First-principles data

Ba<sub>2</sub>ZrS<sub>4</sub> (I4/mmm) by HSEsol -> magnetization M 0.00 Bohr magnetons per atom